Simulation summary

Au1 Se4 Sn2 (space group No. 166); r²SCAN+rVV10; volume 24.0 Å³/atom
In1 Se2 (space group No. 12); r2SCAN; electronic permittivity by r2SCAN 9.25